First-principles data

Task: estimate the GFN1-xTB (tight binding) result for Bi6Te5Se (space group P3m1) (-2% biaxial strain in the (0001) plane).
Answer: strain energy 4.049 meV atom⁻¹ and avg. in-plane stress (+ = tension) -1.075 GPa

Task: estimate the PBEsol result for trigonal K₂As₂SnS₆ (space group P-3, no. 147) (-1.5% strain applied along the [11-20] axis).
Answer: strain energy 0.987 meV atom⁻¹ and σ_uniaxial (tensile > 0) -0.780 GPa

Q: What does LDA give for TiSnS4 (space group P-3m1) (+2.4% biaxial strain in the (0001) plane, other dimensions held)?
A: The strain energy is 12.29 meV atom⁻¹ and the avg. in-plane stress (+ = tension) is 3.963 GPa.

Q: What does PBE give for orthorhombic GaAlAsSb (space group Pmm2, no. 25) ((001) biaxial strain, ε = -1%)?
A: The strain energy is 1.603 meV atom⁻¹ and the avg. in-plane stress (+ = tension) is -0.930 GPa.

Task: estimate the r2SCAN result for tetragonal Sr₂IrVO₆ (space group I4/m, no. 87) ((110) biaxial strain, ε = +3%) (remark: doubtful).
Answer: strain energy 20.79 meV atom⁻¹

Task: estimate the SevenNet-l3i5 (machine-learned potential) result for a freestanding sheet of WSe₂ (tungsten diselenide) (under an in-plane biaxial strain of +0.5%).
Answer: strain energy 0.699 meV atom⁻¹ and mean in-plane stress (σ_xx + σ_yy)/2 (negative in compression) 0.693 N/m

Q: What does PET-OMAD-S (machine-learned potential) give for Cr3Si-type Nb₃Rh (+3% strain applied along the [110] axis)?
A: The strain energy is 7.914 meV atom⁻¹ and the σ_uniaxial (tensile > 0) is 5.090 GPa.

Q: What does PBEsol give for orthorhombic In₂GaSb₃ (space group Imm2, no. 44) (-0.8% strain applied along the [010] axis)?
A: The strain energy is 0.483 meV atom⁻¹ and the σ_uniaxial (tensile > 0) is -0.482 GPa.